unsupported 8-cation-layer (101) slab cleaved from ferroelectric o-HfO2 (Pca21), polar axis ∥ c, adsorbate-free
functional: r2SCAN+rVV10
remark: the same calculation in HSE06 missed its lab check; it may have no barrier to the lower form; only metastable; the k-mesh can miss a band edge
ionization energy from the bulk VBM at the positive polar surface: 5.47 eV
IE from the bulk valence band edge (P⁻ face): 8.10 eV

isolated slab with 6 metal-atom layers built from bulk antipolar Pbca Hf0.5Zr0.5O2 in the (100) orientation, orientation given for a 10.0 Å × 5.2 Å × 5.1 Å cell, alternating hafnium and zirconium planes, 2×1 lateral cell, bare surfaces
functional: one-shot HSE06 on r2SCAN+rVV10 orbitals and geometries
remark: not checked against measurements; the k-mesh can miss a band edge
ionisation potential averaged over the two faces: 8.84 eV
EA (average of both surfaces): 3.45 eV
calculated Eg (counting any surface states): 5.39 eV